First-principles data

Task: estimate the GGA-PBEsol result for rutile TiO2 with 1 Al for Ti and 1 F for O in 8 formula units (lowest arrangement found, (110) film clamped to the lattice of IrO2, space group Cm, the ideal rutile cell's axes a ≤ b) (remark: not checked against measurements; undoped rutile TiO2 comes out much too soft; includes local shifts around the defects).
Answer: mean polar displacement of Ti along a 0.004 Å, mean polar displacement of Ti along b 0.004 Å and mean polar displacement of Ti along c 0.218 Å

Q: What does r2SCAN+rVV10 give for (Al, Nb) co-doped SrTiO3 perovskite (1 Al and 1 Nb on Ti sites per 8 f.u.) (most stable configuration found, stress-free, Pm symmetry, pseudocubic setting (a ≤ b ≤ c)) (remark: not checked against measurements; omits the quantum motion that keeps real SrTiO3 non-polar; includes local shifts around the defects)?
A: The mean polar displacement of Ti along a is 0.029 Å, the mean polar displacement of Ti along b is 0.027 Å and the mean polar displacement of Ti along c is 0.000 Å.

Q: What does GGA-PBEsol give for an anatase cell of 8 TiO2 units with 3 Ga and 3 Ta occupying Ti positions (SG P1, 1 SQS cell, unstressed, ideal-anatase axes a ≤ b) (remark: not checked against measurements; includes local shifts around the defects)?
A: The mean polar displacement of Ti along a is 0.039 Å, the mean polar displacement of Ti along b is 0.074 Å, the mean polar displacement of Ti along c is 0.056 Å and the ionic polarization from formal charges is 8.7 μC/cm².

Task: estimate the r2SCAN+rVV10 result for anatase TiO2 with 3 Sc for Ti and 1 interstitial Sc in 12 formula units (lowest arrangement found, stress-free, space group P1, the ideal anatase cell's axes a ≤ b) (remark: not checked against measurements; includes local shifts around the defects).
Answer: mean polar displacement of Ti along a 0.021 Å, mean polar displacement of Ti along b 0.019 Å and mean polar displacement of Ti along c 0.006 Å

Task: estimate the GGA-PBEsol result for (Ga, Nb) co-doped SrTiO3 perovskite (1 Ga and 1 Nb on Ti sites per 4 f.u.) (zero-stress geometry in P4, lowest-energy atomic arrangement found, axes chosen so that apc ≤ bpc ≤ cpc) (remark: not checked against measurements; functionals disagree on whether it's polar; omits the quantum motion that keeps real SrTiO3 non-polar; includes local shifts around the defects).
Answer: mean polar displacement of Ti along a 0.000 Å, mean polar displacement of Ti along b 0.000 Å and mean polar displacement of Ti along c 0.060 Å

Q: What does LDA give for rutile TiO2 with 2 Al for Ti and 1 O vacancy in 8 formula units (lowest arrangement found, (101) film at -1% biaxial strain, space group P1, the ideal rutile cell's axes) (remark: not checked against measurements; undoped rutile TiO2 comes out much too soft; includes local shifts around the defects)?
A: The mean polar displacement of Ti along a is 0.028 Å, the mean polar displacement of Ti along b is 0.028 Å, the mean polar displacement of Ti along c is 0.041 Å and the ionic polarization from formal charges is 10.4 μC/cm².

Task: estimate the GGA-PBEsol result for rutile-phase TiO2 containing 2 Y in place of Ti and 1 vacant O site per 8 formula units (lowest-energy configuration found, (001) film under -2% biaxial strain, space group Imm2, ideal rutile axes with a ≤ b) (remark: not checked against measurements; undoped rutile TiO2 comes out much too soft; includes local shifts around the defects).
Answer: mean polar displacement of Ti along a 0.085 Å, mean polar displacement of Ti along b 0.085 Å, mean polar displacement of Ti along c 0.000 Å and ionic polarization from formal charges 12.2 μC/cm²

Q: What does LDA give for rutile-structured TiO2 with Ti-site co-substitution of 1 Al and 1 Ta per 8-f.u. supercell ((001) epilayer, +2% biaxial strain, most stable atomic arrangement identified, sp. gr. Cm, ideal rutile crystal axes chosen so that a ≤ b) (remark: not checked against measurements; undoped rutile TiO2 comes out much too soft; includes local shifts around the defects)?
A: The mean polar displacement of Ti along a is 0.024 Å, the mean polar displacement of Ti along b is 0.024 Å and the mean polar displacement of Ti along c is 0.031 Å.

Task: estimate the LDA result for rutile-structured TiO2 with Ti-site co-substitution of 1 Al and 1 Ta per 8-f.u. supercell (most stable structure found, monoclinic Cm, (110) film epitaxially constrained to RuO2, axes referred to ideal rutile with a ≤ b) (remark: not checked against measurements; for one orientation of the dopants; undoped rutile TiO2 comes out much too soft; includes local shifts around the defects).
Answer: mean polar displacement of Ti along a 0.042 Å, mean polar displacement of Ti along b 0.042 Å and mean polar displacement of Ti along c 0.066 Å

Task: estimate the GGA-PBEsol result for rutile-phase TiO2 containing 2 Bi in place of Ti and 1 vacant O site per 8 formula units (stress-free Cm structure, most stable atomic arrangement found, ideal rutile cell setting (a ≤ b)) (remark: not checked against measurements; undoped rutile TiO2 comes out much too soft; includes local shifts around the defects).
Answer: mean polar displacement of Ti along a 0.119 Å, mean polar displacement of Ti along b 0.119 Å and mean polar displacement of Ti along c 0.102 Å

Q: What does LDA give for a (001) SrTiO3/CaTiO3 perovskite SL (1 and 1 cation planes in turn, stress-free, space group Pmc21, pseudocubic axes a ≤ b) (remark: not checked against measurements; omits the quantum motion that keeps real SrTiO3 non-polar)?
A: The mean polar displacement of Ti along a is 0.048 Å, the mean polar displacement of Ti along b is 0.048 Å and the mean polar displacement of Ti along c is 0.000 Å.

Q: What does GGA-PBEsol give for perovskite-type BaTiO3 ((001) film pseudomorphic on SrRuO3, P4mm phase, pseudocubic notation with a ≤ b) (remark: not checked against measurements)?
A: The mean polar displacement of Ti along a is 0.000 Å, the mean polar displacement of Ti along b is 0.000 Å and the mean polar displacement of Ti along c is 0.201 Å.

Q: What does r2SCAN+rVV10 give for layered perovskite Sr2TiO4 (Ruddlesden-Popper) with 2 K in place of Sr and 2 Ta in place of Ti for every 4 formula units (lowest arrangement found, stress-free, space group P4mm, the ideal Ruddlesden-Popper cell's axes a ≤ b) (remark: not checked against measurements; functionals disagree on whether it's polar; includes local shifts around the defects)?
A: The mean polar displacement of Ti along a is 0.000 Å, the mean polar displacement of Ti along b is 0.000 Å and the mean polar displacement of Ti along c is 0.027 Å.

Q: What does GGA-PBEsol give for rutile TiO2 with 2 Al for Ti and 1 O vacancy in 16 formula units (lowest arrangement found, (110) film at -2% biaxial strain, space group Fmm2, the ideal rutile cell's axes a ≤ b) (remark: not checked against measurements; the rutile cell can't hold a distortion that may lower it; for one orientation of the dopants; undoped rutile TiO2 comes out much too soft; includes local shifts around the defects)?
A: The mean polar displacement of Ti along a is 0.001 Å, the mean polar displacement of Ti along b is 0.001 Å, the mean polar displacement of Ti along c is 0.000 Å and the ionic polarization from formal charges is 0.8 μC/cm².

Q: What does LDA give for perovskite-type SrTiO3 ((001) film at +1% biaxial strain, space group Ima2, pseudocubic axes a ≤ b) (remark: not checked against measurements; its symmetry isn't settled; omits the quantum motion that keeps real SrTiO3 non-polar)?
A: The mean polar displacement of Ti along a is 0.065 Å, the mean polar displacement of Ti along b is 0.066 Å and the mean polar displacement of Ti along c is 0.000 Å.

Task: estimate the LDA result for a (111) SrTiO3/LaScO3 perovskite SL (period of 2 + 2 cation planes, relaxed to zero stress, space group P1, axes apc ≤ bpc ≤ cpc) (remark: not checked against measurements; omits the quantum motion that keeps real SrTiO3 non-polar).
Answer: mean polar displacement of Ti along a 0.031 Å, mean polar displacement of Ti along b 0.050 Å and mean polar displacement of Ti along c 0.011 Å

Task: estimate the GGA-PBEsol result for a periodic (100) heterostructure of rutile-structured TiO2 and ZrO2 (1 and 1 cation planes in turn, stress-free, space group Cmc21, the ideal rutile cell's axes) (remark: not checked against measurements; undoped rutile TiO2 comes out much too soft).
Answer: mean polar displacement of Ti along a 0.000 Å, mean polar displacement of Ti along b 0.000 Å and mean polar displacement of Ti along c 0.239 Å

Q: What does LDA give for (Y, Al) co-substituted perovskite CaTiO3 (2 Y on Ca sites and 2 Al on Ti sites per 8 formula units) (SG P1, 1 SQS cell, unstressed, pc axes a ≤ b ≤ c) (remark: not checked against measurements; the perovskite cell's tilts and polarity may come from its cation order; includes local shifts around the defects)?
A: The mean polar displacement of Ti along a is 0.015 Å, the mean polar displacement of Ti along b is 0.024 Å and the mean polar displacement of Ti along c is 0.010 Å.

Q: What does GGA-PBEsol give for rutile-structured TiO2 with Ti-site co-substitution of 2 Ga and 1 W per 8-f.u. supercell (lowest-energy configuration found, relaxed to zero stress, space group C2, parent rutile axes with a ≤ b) (remark: not checked against measurements; functionals disagree on whether it's polar; undoped rutile TiO2 comes out much too soft; includes local shifts around the defects)?
A: The mean polar displacement of Ti along a is 0.019 Å, the mean polar displacement of Ti along b is 0.019 Å and the mean polar displacement of Ti along c is 0.000 Å.

Task: estimate the r2SCAN+rVV10 result for (N, F) co-doped SrTiO3 perovskite (1 N and 1 F on O sites per 8 f.u.) (zero-stress geometry in P1, lowest-energy atomic arrangement found, axes chosen so that apc ≤ bpc ≤ cpc) (remark: not checked against measurements; functionals disagree on how polar it is; its symmetry isn't settled; omits the quantum motion that keeps real SrTiO3 non-polar; includes local shifts around the defects).
Answer: mean polar displacement of Ti along a 0.014 Å, mean polar displacement of Ti along b 0.007 Å and mean polar displacement of Ti along c 0.062 Å

Q: What does LDA give for Hf-substituted rutile TiO2 (4 Hf_Ti per 8-f.u. cell) (one SQS supercell relaxed to zero stress, Cm symmetry, parent rutile axes, a ≤ b) (remark: not checked against measurements; undoped rutile TiO2 comes out much too soft; includes local shifts around the defects)?
A: The mean polar displacement of Ti along a is 0.062 Å, the mean polar displacement of Ti along b is 0.062 Å and the mean polar displacement of Ti along c is 0.009 Å.

Q: What does r2SCAN+rVV10 give for (Y, F) co-substituted perovskite BaTiO3 (1 Y on Ti sites and 1 F on O sites per 8 formula units) (zero-stress geometry in P1, lowest-energy atomic arrangement found, axes chosen so that apc ≤ bpc ≤ cpc) (remark: not checked against measurements; includes local shifts around the defects)?
A: The mean polar displacement of Ti along a is 0.120 Å, the mean polar displacement of Ti along b is 0.048 Å and the mean polar displacement of Ti along c is 0.070 Å.

Task: estimate the GGA-PBEsol result for rutile-structured TiO2 with Ti-site co-substitution of 2 Y and 1 W per 8-f.u. supercell (most stable configuration found, fully relaxed cell, orthorhombic Imm2, parent rutile axes with a ≤ b) (remark: not checked against measurements; undoped rutile TiO2 comes out much too soft; includes local shifts around the defects).
Answer: mean polar displacement of Ti along a 0.040 Å, mean polar displacement of Ti along b 0.040 Å and mean polar displacement of Ti along c 0.000 Å

Task: estimate the LDA result for Hf-substituted rutile TiO2 (1 Hf_Ti per 8-f.u. cell) ((101)-oriented film, in-plane lattice fixed to that of MoO2, space group P1, axes as in undistorted rutile) (remark: not checked against measurements; for one orientation of the dopants; undoped rutile TiO2 comes out much too soft; includes local shifts around the defects).
Answer: mean polar displacement of Ti along a 0.017 Å, mean polar displacement of Ti along b 0.022 Å and mean polar displacement of Ti along c 0.005 Å

Task: estimate the GGA-PBEsol result for RP Sr5Ti4O13 ((001) film clamped to the lattice of SrMoO3, space group Cmc21, the ideal Ruddlesden-Popper cell's axes a ≤ b) (remark: not checked against measurements).
Answer: mean polar displacement of Ti along a 0.088 Å, mean polar displacement of Ti along b 0.088 Å and mean polar displacement of Ti along c 0.000 Å

Q: What does r2SCAN+rVV10 give for Ba-substituted perovskite SrTiO3 (1 Ba on Sr sites per 4 formula units) ((111) film at +2% biaxial strain, space group Pm, pseudocubic axes a ≤ b ≤ c) (remark: not checked against measurements; for one orientation of the dopants; omits the quantum motion that keeps real SrTiO3 non-polar; includes local shifts around the defects)?
A: The mean polar displacement of Ti along a is 0.104 Å, the mean polar displacement of Ti along b is 0.093 Å and the mean polar displacement of Ti along c is 0.093 Å.

Task: estimate the LDA result for an anatase TiO2 supercell of 8 formula units with 4 Ti replaced by Ga and 2 O vacancies (stress-free P1 structure, lowest-energy arrangement identified, parent anatase axes, a ≤ b) (remark: not checked against measurements; the anatase cell is probably only metastable; the anatase cell is partly reconstructed; an anion lies between two sites, so this means little; includes local shifts around the defects).
Answer: mean polar displacement of Ti along a 0.025 Å, mean polar displacement of Ti along b 0.053 Å, mean polar displacement of Ti along c 0.124 Å and ionic polarization from formal charges 24.0 μC/cm²

Q: What does LDA give for rutile TiO2 with 2 Ga for Ti and 1 O vacancy in 12 formula units (lowest arrangement found, stress-free, space group Pmm2, the ideal rutile cell's axes a ≤ b) (remark: not checked against measurements; undoped rutile TiO2 comes out much too soft; includes local shifts around the defects)?
A: The mean polar displacement of Ti along a is 0.007 Å, the mean polar displacement of Ti along b is 0.007 Å and the mean polar displacement of Ti along c is 0.000 Å.

Q: What does GGA-PBEsol give for rutile-phase TiO2 containing 1 Mg in place of Ti and 1 vacant O site per 8 formula units (lowest-energy arrangement considered, (101) film with in-plane lattice parameters fixed to those of SnO2, SG P1, axes as in ideal rutile) (remark: not checked against measurements; for one orientation of the dopants; undoped rutile TiO2 comes out much too soft; includes local shifts around the defects)?
A: The mean polar displacement of Ti along a is 0.086 Å, the mean polar displacement of Ti along b is 0.011 Å and the mean polar displacement of Ti along c is 0.099 Å.

Task: estimate the GGA-PBEsol result for perovskite-type SrTiO3 ((110) film clamped to the lattice of SrNbO3, space group Cc, pseudocubic axes a ≤ b) (remark: not checked against measurements; omits the quantum motion that keeps real SrTiO3 non-polar).
Answer: mean polar displacement of Ti along a 0.090 Å, mean polar displacement of Ti along b 0.090 Å and mean polar displacement of Ti along c 0.140 Å

Task: estimate the GGA-PBEsol result for rutile TiO2 ((111) film at +0.5% biaxial strain, space group C2, the ideal rutile cell's axes a ≤ b) (remark: not checked against measurements; its symmetry isn't settled; undoped rutile TiO2 comes out much too soft).
Answer: mean polar displacement of Ti along a 0.000 Å, mean polar displacement of Ti along b 0.000 Å, mean polar displacement of Ti along c 0.000 Å and ionic polarization from formal charges 0.0 μC/cm²

Q: What does r2SCAN+rVV10 give for perovskite BaTiO3 with 1 Sn for Ti in 8 formula units (stress-free, space group R3m, pseudocubic axes a ≤ b ≤ c) (remark: not checked against measurements; includes local shifts around the defects)?
A: The mean polar displacement of Ti along a is 0.099 Å, the mean polar displacement of Ti along b is 0.099 Å and the mean polar displacement of Ti along c is 0.099 Å.